orthorhombic ZnTa₂O₆ [Imm2] | N12 (remark: doubtful) | hole effective mass (harmonic mean over directions) 1.645 m₀
SnSi9 [I-4] | LDA | hole effective mass (harmonic mean over directions) 0.211 m₀